DFT results

We ran r²SCAN on Ca2MgTe3 (P-3m1) (element: Te) and found that its average screening-induced shift of the tellurium 3d5/2 level is 1.26 eV.